compound & symmetry & case & theory & remark & net spin moment [μ_B/atom] \\
\hline
Sr2FeTaO6 & P4/mmm & -1.6% uniaxial strain along [100] & DFT-r2SCAN & - & 0.47 \\
cubic TiNbCo$_4$ & #216 & - & DFT-PBEsol & doubtful & 0.07 \\
tetragonal GeNi$_2$O$_4$ & #121 & - & AM05 & - & 0.57 \\
orthorhombic Sc$_9$Ni$_5$Ge$_8$ & #71 & - & DFT-PBE & - & 0.00 \\
hexagonal perovskite rubidium nickel chloride & - & (0001)-plane biaxial strain: -1.5% & B3LYP & - & 0.40 \\
CdMn2O4 & I41/a & on the lattice of MgMn2O4 & DFT-PBEsol & - & 1.13 \\
trigonal LaCrTeO$_6$ & #163 & +2.25% uniaxial strain parallel to [11-20] & DFT-PBEsol & - & 0.33 \\
monoclinic CoNiCu & #5 & (010)-plane biaxial strain: -4.5% & DFT-PBEsol & - & 0.69 \\